With DD-RSH-CAM, we obtain for Ni on B's site in Al7BN8 (Cm) (an ordered alloy) a nearest-neighbor Ni-N distance (charge state +3) of 1.89 angstrom, a Ni dopant offset from the lattice site at q = +3 of 0.17 angstrom, a nearest-neighbor Ni-N distance (charge state 0) of 1.94 angstrom, a Ni dopant offset from the lattice site at q = 0 of 0.07 angstrom, a nearest-neighbor Ni-N distance (charge state -1) of 2.06 angstrom and a Ni dopant offset from the lattice site at q = -1 of 0.11 angstrom.